Simulation summary

crystal & symmetry & method & E_f [eV atom⁻¹] \\
\hline
Hf3Sn2S8 & R-3m & PBE & -1.22 \\
ThReSi3 & I4mm & r2SCAN & -0.50 \\
Sb2SeS2 & P2_1 & r²SCAN+rVV10 & -0.26 \\
Li2SrP4O12 & C2 & HSE06 & -2.47 \\